First-principles data

[derived from perturbation theory for the dielectric response (r2SCAN)] V2Mo2O11 in R-3m: in-plane birefringence Δn = 0.000